DFT results

In-Ga-Zn oxide (amorphous, 10:1:1 metal atomic ratio), O atom (bonded to 3 In and 1 Ga; 3.50 Å from the defect) at an O vacancy holding two H (charge 0; as two H on metals; the missing O was bonded to 2 Ga and 1 Zn; nearest metals Ga at 1.6 Å, Ga at 2.1 Å, Zn at 2.1 Å, Ga at 3.2 Å and In at 3.5 Å) by LAK on r2SCAN geometries (remark: such values missed their lab check; a learned potential made the glass; includes a lasting rearrangement of the glass) => oxygen-17 quadrupolar coupling C_Q -2.58 MHz
amorphous ternary oxide containing gallium and zinc in a mole ratio of 5 to 1, O atom (bonded to 2 Ga; 3.99 Å from the defect) at an O vacancy (charge 0; the missing O was bonded to 3 Ga; nearest metals Ga at 1.5 Å, Ga at 1.5 Å, Ga at 2.0 Å, Ga at 3.2 Å and Zn at 3.3 Å) by r2SCAN meta-GGA (remark: such values missed their lab check; a learned potential made the glass) => oxygen-17 quadrupolar coupling C_Q -5.56 MHz, quadrupolar asymmetry parameter ηQ 0.50
amorphous ternary oxide containing gallium and zinc in a mole ratio of 1 to 1, O atom (bonded to 1 Ga and 2 Zn at 1.84 to 2.07 Å), defect-free, melt-quenched sample 7 by r2SCAN meta-GGA (remark: such values missed their lab check; a learned potential made the glass) => oxygen-17 quadrupolar coupling C_Q 4.17 MHz, quadrupolar asymmetry parameter ηQ 0.77
In-Ga-Zn oxide (amorphous, 2:3:1 metal atomic ratio), O atom (bonded to 1 In and 3 Ga; 3.94 Å from the defect) at interstitial H (charge -1; as H on metal; nearest metals Zn at 1.7 Å, Ga at 2.0 Å, In at 2.2 Å, In at 2.3 Å and Zn at 2.9 Å) by LAK on r2SCAN geometries (remark: such values missed their lab check; a learned potential made the glass; usually not the lowest form at this charge) => oxygen-17 quadrupolar coupling C_Q 2.52 MHz
amorphous ternary oxide containing indium and gallium in a mole ratio of 1 to 1, O atom (bonded to 1 In and 2 Ga at 1.86 to 2.05 Å), defect-free, melt-quenched sample 5 by r2SCAN meta-GGA (remark: such values missed their lab check; a learned potential made the glass) => oxygen-17 quadrupolar coupling C_Q 4.10 MHz, quadrupolar asymmetry parameter ηQ 0.55
amorphous InGaZnO₄ generated with a cooling rate of 3 K/ps, O atom (bonded to 2 In and 2 Zn; 2.76 Å from the defect) at an O vacancy (charge 0; the missing O was bonded to 2 In and 2 Zn; nearest metals In at 1.9 Å, In at 1.9 Å, Zn at 2.2 Å, Zn at 2.3 Å and Ga at 3.4 Å) by HSE06 on r2SCAN geometries (remark: such values missed their lab check; a learned potential made the glass) => oxygen-17 quadrupolar coupling C_Q 2.79 MHz
amorphous In₂O₃, O atom (bonded to 4 In at 2.09 to 2.25 Å), defect-free, melt-quenched sample 5 by r2SCAN meta-GGA (remark: such values missed their lab check; a learned potential made the glass) => oxygen-17 quadrupolar coupling C_Q 3.14 MHz, quadrupolar asymmetry parameter ηQ 0.25
amorphous In-Zn oxide (In:Zn = 1:5), O atom (bonded to 1 In and 2 Zn at 1.94 to 2.06 Å), defect-free, quenched sample 6 by r2SCAN meta-GGA (remark: such values missed their lab check; a learned potential made the glass) => oxygen-17 quadrupolar coupling C_Q 2.59 MHz, quadrupolar asymmetry parameter ηQ 0.22
amorphous In-Ga-Zn oxide (In:Ga:Zn = 3:2:1), O atom (bonded to 2 In and 1 Ga at 1.85 to 2.20 Å), defect-free, quenched sample 7 by r2SCAN meta-GGA (remark: such values missed their lab check; a learned potential made the glass) => oxygen-17 quadrupolar coupling C_Q -3.79 MHz, quadrupolar asymmetry parameter ηQ 0.78
amorphous Ga-Zn oxide (Ga:Zn = 2:1), O atom (bonded to 2 Ga and 2 Zn; 2.92 Å from the defect) at an O vacancy (charge +2; the missing O was bonded to 2 Ga and 1 Zn; nearest metals Zn at 2.2 Å, Ga at 2.9 Å, Ga at 3.4 Å, Ga at 3.4 Å and Zn at 3.4 Å) by r2SCAN meta-GGA (remark: such values missed their lab check; a learned potential made the glass; includes a lasting rearrangement of the glass) => oxygen-17 quadrupolar coupling C_Q 2.86 MHz, quadrupolar asymmetry parameter ηQ 0.68
amorphous ternary oxide containing indium and zinc in a mole ratio of 1 to 3, O atom (bonded to 2 In and 1 Zn; 3.46 Å from the defect) at interstitial H (charge -1; as a hydroxyl; nearest metals In at 2.5 Å, Zn at 2.5 Å, Zn at 2.6 Å, Zn at 2.6 Å and Zn at 2.7 Å) by r2SCAN meta-GGA (remark: such values missed their lab check; a learned potential made the glass; it may ionize in a larger cell; metals trap two of the electrons, and in HSE06 such forms are almost never as stable as charge +1; includes a lasting rearrangement of the glass) => oxygen-17 quadrupolar coupling C_Q 4.64 MHz, quadrupolar asymmetry parameter ηQ 0.11
amorphous In-Zn oxide (In:Zn = 5:1), O atom (bonded to 3 In; 3.37 Å from the defect) at interstitial H (charge -1; as a hydroxyl; nearest metals Zn at 2.4 Å, In at 2.6 Å, In at 2.6 Å, In at 2.7 Å and In at 2.9 Å) by r2SCAN meta-GGA (remark: such values missed their lab check; a learned potential made the glass; metals trap two of the electrons, and in HSE06 such forms are almost never as stable as charge +1; includes a lasting rearrangement of the glass) => oxygen-17 quadrupolar coupling C_Q 3.49 MHz, quadrupolar asymmetry parameter ηQ 0.65
In-Ga-Zn oxide (amorphous, 2:1:1 metal atomic ratio), O atom (bonded to 2 In, 1 Ga and 1 Zn at 1.95 to 2.30 Å) (the higher in coupling of 2 such), defect-free, melt-quenched sample 8 by r2SCAN meta-GGA (remark: such values missed their lab check; a learned potential made the glass) => oxygen-17 quadrupolar coupling C_Q -1.60 MHz, quadrupolar asymmetry parameter ηQ 0.58
amorphous ternary oxide containing indium and zinc in a mole ratio of 2 to 1, O atom (bonded to 2 In and 2 Zn; 3.04 Å from the defect) at an O vacancy (charge +2; the missing O was bonded to 3 In; nearest metals In at 2.3 Å, In at 2.7 Å, In at 2.8 Å, Zn at 2.9 Å and Zn at 3.0 Å) by LAK on r2SCAN geometries (remark: such values missed their lab check; a learned potential made the glass; includes a lasting rearrangement of the glass) => oxygen-17 quadrupolar coupling C_Q 3.50 MHz
amorphous ternary oxide containing indium and zinc in a mole ratio of 1 to 2, O atom (bonded to 1 In and 3 Zn at 1.90 to 2.08 Å), defect-free, melt-quenched sample 6 by r2SCAN meta-GGA (remark: such values missed their lab check; a learned potential made the glass) => oxygen-17 quadrupolar coupling C_Q -2.51 MHz, quadrupolar asymmetry parameter ηQ 0.17
In-Ga-Zn oxide (amorphous, 1:4:1 metal atomic ratio), O atom (bonded to 3 Ga at 1.87 to 1.93 Å), defect-free, melt-quenched sample 5 by r2SCAN meta-GGA (remark: such values missed their lab check; a learned potential made the glass) => oxygen-17 quadrupolar coupling C_Q 6.02 MHz, quadrupolar asymmetry parameter ηQ 0.49
In-Ga-Zn oxide (amorphous, 3:1:1 metal atomic ratio), O atom (bonded to 3 In; 3.00 Å from the defect) at an O vacancy with one H 3.6 Å away (charge -1; as H on metal; the missing O was bonded to 2 In and 1 Zn; the metals nearest to the vacant site are In at 1.6 Å, In at 2.1 Å, In at 2.2 Å, Zn at 2.6 Å and Zn at 3.1 Å) by LAK on r2SCAN geometries (remark: such values missed their lab check; a learned potential made the glass; it may ionize in a larger cell; metals trap two of the electrons, and in HSE06 such forms are almost never as stable as charge +1) => oxygen-17 quadrupolar coupling C_Q -3.54 MHz
amorphous Ga₂O₃, O atom (bonded to 3 Ga; 3.39 Å from the defect) at an O vacancy holding one H (charge -1; as H on metal; the missing O was bonded to 3 Ga; nearest metals Ga at 1.4 Å, Ga at 1.7 Å, Ga at 2.1 Å, Ga at 3.1 Å and Ga at 3.5 Å) by HSE06 on r2SCAN geometries (remark: such values missed their lab check; a learned potential made the glass; metals trap two of the electrons) => oxygen-17 quadrupolar coupling C_Q 4.01 MHz
amorphous ternary oxide containing gallium and zinc in a mole ratio of 1 to 5, O atom (bonded to 1 Ga and 3 Zn; 3.56 Å from the defect) at interstitial H (charge -1; as a hydroxyl; nearest metals Zn at 2.4 Å, Ga at 2.4 Å, Zn at 2.5 Å, Zn at 2.7 Å and Zn at 2.7 Å) by LAK on r2SCAN geometries (remark: such values missed their lab check; a learned potential made the glass; metals trap two of the electrons, and in HSE06 such forms are almost never as stable as charge +1; includes a lasting rearrangement of the glass) => oxygen-17 quadrupolar coupling C_Q 3.13 MHz
amorphous In-Ga oxide (In:Ga = 2:1), O atom (bonded to 1 In and 2 Ga; 1.92 Å from the defect) at an O vacancy (charge +2; the missing O was bonded to 2 In and 1 Ga; nearest metals Ga at 2.0 Å, In at 2.3 Å, In at 2.6 Å, Ga at 2.9 Å and Ga at 3.7 Å) by r2SCAN meta-GGA (remark: such values missed their lab check; a learned potential made the glass) => oxygen-17 quadrupolar coupling C_Q 5.82 MHz, quadrupolar asymmetry parameter ηQ 0.44
In-Ga-Zn oxide (amorphous, 1:3:6 metal atomic ratio), O atom (bonded to 1 Ga and 2 Zn; 2.96 Å from the defect) at interstitial H (charge -1; as a hydroxyl; nearest metals Zn at 2.6 Å, Zn at 2.6 Å, Zn at 2.6 Å, Ga at 2.6 Å and Zn at 2.8 Å) by r2SCAN meta-GGA (remark: such values missed their lab check; a learned potential made the glass; it may ionize in a larger cell; metals trap two of the electrons, and in HSE06 such forms are almost never as stable as charge +1; includes a lasting rearrangement of the glass) => oxygen-17 quadrupolar coupling C_Q 4.67 MHz, quadrupolar asymmetry parameter ηQ 0.50
amorphous ternary oxide containing indium and gallium in a mole ratio of 3 to 1, O atom (bonded to 4 In at 2.07 to 2.38 Å), defect-free, melt-quenched sample 7 by HSE06 on r2SCAN geometries (remark: such values missed their lab check; a learned potential made the glass) => oxygen-17 quadrupolar coupling C_Q -4.06 MHz
In-Ga-Zn oxide (amorphous, 5:1:3 metal atomic ratio), O atom (bonded to 1 In, 1 Ga and 1 Zn at 1.79 to 2.10 Å), defect-free, melt-quenched sample 5 by HSE06 on r2SCAN geometries (remark: such values missed their lab check; a learned potential made the glass) => oxygen-17 quadrupolar coupling C_Q 4.69 MHz
In-Ga-Zn oxide (amorphous, 5:1:6 metal atomic ratio), O atom (bonded to 3 In and 1 Ga; 3.06 Å from the defect) at an O vacancy with one H 2.1 Å away (charge -1; as H on metal; the missing O was bonded to 2 In and 2 Zn; the metals nearest to the vacant site are In at 1.4 Å, Zn at 2.2 Å, Zn at 2.6 Å, Zn at 2.7 Å and In at 2.7 Å) by HSE06 on r2SCAN geometries (remark: such values missed their lab check; a learned potential made the glass; the structure isn't a minimum in HSE06; it may ionize in a larger cell; metals trap two of the electrons, and in HSE06 such forms are almost never as stable as charge +1) => oxygen-17 quadrupolar coupling C_Q 2.11 MHz